DSH run on monoclinic Cu4TlRbCl4I2 (Pm) finished: calculated direct gap E_g,dir = 5.113 eV
r²SCAN run on tetragonal Co2YAs2 (I4/mmm) finished: average volume per atom = 15.7 Å³ per atom
PET-OMAD-S (machine-learned potential) run on LuMoN2 (R-3m) finished: elastic stiffness c44 = 191.6 GPa, Poisson's ratio (Voigt–Reuss–Hill average) = 0.231, polycrystalline longitudinal elastic wave velocity v_l = 6.226 km s⁻¹, shear sound speed (polycrystalline) = 3.681 km s⁻¹, elastic Debye temperature θ_D = 547.4 K
HSE run on orthorhombic MnMg2Se3 (Imm2), spins 120° spiral finished: largest atomic spin magnetic moment = 4.457 μB, ΔE vs. the calculation with initially parallel spins = -20.47 meV per Mn atom